Simulation summary

PBEsol predicts that V3C8O6 (space group P-31m) has an enthalpy of formation of -1.21 eV/atom.
r2SCAN gives orthorhombic Al₃B₈ (space group Pmmm) an enthalpy of formation of 0.05 eV/atom.
r2SCAN+rVV10 gives In4GeAs3 (space group I-42m) an enthalpy of formation of -0.18 eV/atom.
r2SCAN predicts that Rh2Te (space group Fm-3m) has an enthalpy of formation of -0.23 eV/atom.
r2SCAN predicts that tetragonal ZrSiP (space group P4/nmm) has an enthalpy of formation of -0.87 eV/atom.
r2SCAN predicts that hexagonal CaCu₂Au₃ (space group P6/mmm) has an enthalpy of formation of -0.35 eV/atom.
r2SCAN+U predicts that KGaV2O7 (space group P21) has an enthalpy of formation of -2.33 eV/atom.
r2SCAN gives Sn3W2O9 (space group P213) an enthalpy of formation of -1.84 eV/atom.
r2SCAN+rVV10 predicts that monoclinic BaLa₂WO₇ (space group P2₁/c) has an enthalpy of formation of -3.34 eV/atom.
r2SCAN predicts that orthorhombic HgSe (space group Pnma) has an enthalpy of formation of -0.23 eV/atom. Experimentally, HgSe (sphalerite, F-43m) has a formation enthalpy of -58.6 kJ/mol.
r2SCAN predicts that monoclinic BaN₂ (space group C2/c) has an enthalpy of formation of -0.68 eV/atom. Measurements on BaN2 (C2/c) find a formation enthalpy of -41 kcal/mol (298 K).
r2SCAN predicts that tetragonal Ni₃PtZn₄ (space group I4/mmm) has an enthalpy of formation of -0.33 eV/atom.
r2SCAN+rVV10 gives monoclinic NaYSnTe₃ (space group C2/m) an enthalpy of formation of -1.13 eV/atom.
r2SCAN+rVV10 predicts that cubic La₃Cu₃Bi₄ (space group I4̄3d) has an enthalpy of formation of -0.78 eV/atom.
r2SCAN gives HfGeTe (space group P4/nmm) an enthalpy of formation of -0.76 eV/atom.
optB86b-vdW predicts that orthorhombic Ba₆Zn₂Ga (space group Fmmm) has an enthalpy of formation of -0.23 eV/atom.
HSE06 predicts that monoclinic SrCaTa₂O₄N₂ (space group P2₁) has an enthalpy of formation of -2.48 eV/atom.
revTPSS gives Ag3GaAl5 (space group P3m1) an enthalpy of formation of -0.05 eV/atom.
r2SCAN gives Rb2YScS4 (space group R-3m) an enthalpy of formation of -2.06 eV/atom.
PBEsol predicts that tetragonal MgCoIn₂ (space group P4₂/mnm) has an enthalpy of formation of -0.12 eV/atom.
r2SCAN gives monoclinic Sc₃WMo₂C₆ (space group Cm) an enthalpy of formation of -0.48 eV/atom.
HSE06+D3 predicts that trigonal Mg₂As₂Te₂S₃ (space group P3̄m1) has an enthalpy of formation of -0.74 eV/atom.
r2SCAN predicts that tetragonal FeCo₂Si₆ (space group I4/mmm) has an enthalpy of formation of -0.29 eV/atom.
r2SCAN gives CrTiO2N (space group P-1) an enthalpy of formation of -2.28 eV/atom.